{"compound": "Ta2VNbO10", "space_group": "Amm2", "method": "PET-OMat-S (machine-learned potential)", "remark": "doubtful: the cell and its end members may not have kept one structure", "enthalpy of mixing ΔH_mix from the Amm2 end members Ta3NbO10 and V3NbO10 [meV/atom]": 14.05}